DFT results

[r²SCAN with HSE06 band edges] NbRuSb half-Heusler, Sn_Sb: transition level above valence band (0/-1) = 0.01 eV, transition level below conduction band (0/-1) = 1.01 eV
[DD-RSH-CAM] HfSnSi2O7 [C2, monoclinic], N_O, site 2b at 0 0.63 0.5: transition level above valence band (+1/-1) = 2.05 eV, transition level below conduction band (+1/-1) = 3.13 eV
[HSE06] Ga7BN8 [Cm, monoclinic], Cr_Ga, site 4b at 0.34 0.24 0.17: transition level above valence band (+2/+1) = 0.49 eV, transition level below conduction band (+2/+1) = 2.94 eV, transition level above valence band (+1/0) = 1.54 eV, transition level below conduction band (+1/0) = 1.88 eV, transition level above valence band (0/-1) = 2.93 eV, transition level below conduction band (0/-1) = 0.50 eV
[r²SCAN+rVV10 with HSE06 band edges] CsAg5Te3 [P4_2/mnm], substitutional Nd on the Ag site, 4g (0.18, 0.82, 0) (remark: further charges may be stable; 4f levels left out): transition level above valence band (+2/+1) = 0.48 eV, transition level below conduction band (+2/+1) = 0.05 eV, transition level above valence band (+1/0) = 0.51 eV, transition level below conduction band (+1/0) = 0.01 eV
[PBE0] B4 zinc(II) oxide, In_Zn-F_O associate: transition level above valence band (+2/0) = 2.80 eV
[DD-RSH-CAM] AsS2 [P21, monoclinic], F_S, site 2a at 0.32 0.51 0.44 (remark: further charges may be stable): transition level above valence band (+1/-1) = 1.47 eV, transition level below conduction band (+1/-1) = 0.81 eV
[HSE06] HgCd2Te2Se [Cmc21, orthorhombic], Vac_Cd (remark: further charges may be stable): transition level above valence band (+2/0) = 0.23 eV, transition level below conduction band (+2/0) = 0.78 eV, transition level above valence band (0/-2) = 0.60 eV, transition level below conduction band (0/-2) = 0.41 eV
[HSE06] ordered inverse spinel magnesium orthotitanate, Cl_O, site 8d at 0.03 0.26 0.75 (remark: further charges may be stable): transition level above valence band (+1/0) = 4.18 eV, transition level below conduction band (+1/0) = 1.05 eV
[HSE06] PdGeO4 [C2/m], Sm on Pd's site (remark: 4f levels left out): transition level above valence band (0/-1) = 1.12 eV, transition level below conduction band (0/-1) = 1.99 eV
[r²SCAN with HSE06 band edges] disilver trioxide [Fdd2, orthorhombic], Cu_i: transition level above valence band (+2/+1) = 1.23 eV, transition level below conduction band (+2/+1) = 0.52 eV, transition level above valence band (+1/0) = 1.48 eV, transition level below conduction band (+1/0) = 0.28 eV
[r²SCAN+rVV10 with HSE06 band edges] ordered Mg0.75Hg0.25Se [P-43m, cubic], Al_Mg: transition level above valence band (+1/0) = 2.30 eV, transition level below conduction band (+1/0) = 0.03 eV
[PBE0] 2H-aluminum nitride, N_i-Ge_Al associate: transition level above valence band (+2/+1) = 1.72 eV, transition level above valence band (+1/0) = 2.29 eV, transition level above valence band (0/-2) = 4.91 eV
[HSE06] ordered AlSb0.125As0.875 [F-43m, cubic], Vac_As, site 24g at 0.5 0.25 0.25 (remark: further charges may be stable): transition level above valence band (+1/-1) = 1.10 eV, transition level below conduction band (+1/-1) = 0.59 eV
[HSE06] ZnAs2O4 [P21/c], Al on Zn's site: transition level above valence band (+1/-1) = 4.02 eV, transition level below conduction band (+1/-1) = 0.83 eV
[DD-RSH-CAM] AgCuAl2S4 [I-42m], N on S's site (remark: further charges may be stable): transition level above valence band (0/-1) = 1.77 eV, transition level below conduction band (0/-1) = 1.52 eV
[r²SCAN with HSE06 band edges] Sr2TiO(PO4)2 [Cc], interstitial O: transition level above valence band (+2/+1) = 0.90 eV, transition level below conduction band (+2/+1) = 3.64 eV, transition level above valence band (+1/0) = 1.61 eV, transition level below conduction band (+1/0) = 2.92 eV, transition level above valence band (0/-2) = 2.90 eV, transition level below conduction band (0/-2) = 1.64 eV
[r²SCAN with HSE06 band edges] Ag2InBS4 [I-4, tetragonal], S_In (remark: further charges may be stable): transition level above valence band (0/-1) = 0.73 eV, transition level below conduction band (0/-1) = 1.42 eV, transition level above valence band (-1/-3) = 1.66 eV, transition level below conduction band (-1/-3) = 0.49 eV
[r²SCAN with HSE06 band edges] ordered ZnTe0.5S0.5 [Cm, monoclinic], Vac_S, site 2a at 0.92 0 0.28 (remark: further charges may be stable): transition level above valence band (+2/0) = 0.86 eV, transition level below conduction band (+2/0) = 1.24 eV, transition level above valence band (0/-2) = 1.48 eV, transition level below conduction band (0/-2) = 0.62 eV
[DD-RSH-CAM] AgInSeS [Cc, monoclinic], N_S: transition level above valence band (0/-1) = 0.80 eV, transition level below conduction band (0/-1) = 0.83 eV
[HSE06] orthorhombic Y2TiO5 [Pnma], Al on Ti's site: transition level above valence band (+1/0) = 0.83 eV, transition level below conduction band (+1/0) = 4.36 eV, transition level above valence band (0/-1) = 0.94 eV, transition level below conduction band (0/-1) = 4.25 eV
[r²SCAN with HSE06 band edges] zircon-type lutetium orthovanadate, Mo_V (remark: further charges may be stable): transition level above valence band (+1/0) = 3.63 eV, transition level below conduction band (+1/0) = 0.85 eV
[PBE0] theta-aluminium oxide [C2/m, monoclinic], Si_Al-Si_Al associate: transition level above valence band (+2/0) = 5.67 eV, transition level above valence band (0/-2) = 6.66 eV
[HSE06] wurtzite gallium(III) nitride, Vac_Ga-Cd_Ga associate (remark: Cd_Ga–v_Ga(-4) may not be converged; Cd_Ga–v_Ga can rearrange into a lower defect): transition level above valence band (-3/-4) = 3.05 eV, transition level below conduction band (-3/-4) = 0.15 eV
[r²SCAN with HSE06 band edges] Al2GeSe [I-42d, tetragonal], Ho_Al (remark: 4f levels left out): transition level above valence band (+2/+1) = 0.36 eV, transition level below conduction band (+2/+1) = 1.45 eV, transition level above valence band (+1/0) = 0.37 eV, transition level below conduction band (+1/0) = 1.44 eV
[r²SCAN+rVV10 with HSE06 band edges] Hg4BeSe5 [I-4, tetragonal], Li_Be: transition level above valence band (0/-1) = 0.01 eV, transition level below conduction band (0/-1) = 0.60 eV
[r²SCAN+rVV10 with HSE06 band edges] Ba2In5P5 [Pnma], Se on P's site, site 4c at 0.38 0.25 0.51: transition level above valence band (+1/0) = 0.84 eV, transition level below conduction band (+1/0) = 0.02 eV
[r²SCAN with HSE06 band edges] β-magnesium pyrovanadate, Mg_V, site 2i at 0.36 0.29 0.86: transition level above valence band (+1/0) = 1.51 eV, transition level below conduction band (+1/0) = 2.81 eV, transition level above valence band (0/-1) = 2.22 eV, transition level below conduction band (0/-1) = 2.10 eV, transition level above valence band (-1/-2) = 2.42 eV, transition level below conduction band (-1/-2) = 1.90 eV
[r²SCAN with HSE06 band edges] cesium scandium molybdate [P-3m1, trigonal], Zr_Sc (remark: further charges may be stable): transition level above valence band (+1/0) = 3.94 eV, transition level below conduction band (+1/0) = 1.27 eV
[r²SCAN with HSE06 band edges] Y3AlO6 [Cmc21, orthorhombic], N_O, site 4a at 0 0.45 0.71: transition level above valence band (0/-1) = 2.15 eV, transition level below conduction band (0/-1) = 3.93 eV
[DD-RSH-CAM] SrLaMgTaO6 [Pc, monoclinic], Vac_O, site 2a at 0.0 0.48 0.79: transition level above valence band (+2/+1) = 4.41 eV, transition level below conduction band (+2/+1) = 2.78 eV, transition level above valence band (+1/0) = 5.17 eV, transition level below conduction band (+1/0) = 2.01 eV, transition level above valence band (0/-1) = 5.92 eV, transition level below conduction band (0/-1) = 1.26 eV
[HSE06] BiSbTe3 [R3m], Pb on Bi's site: transition level above valence band (0/-1) = 0.00 eV, transition level below conduction band (0/-1) = 0.64 eV
[r²SCAN with HSE06 band edges] BaMgAsF [P4/nmm, tetragonal], Vac_As (remark: further charges may be stable): transition level above valence band (+2/+1) = 0.55 eV, transition level below conduction band (+2/+1) = 1.65 eV, transition level above valence band (+1/0) = 1.94 eV, transition level below conduction band (+1/0) = 0.26 eV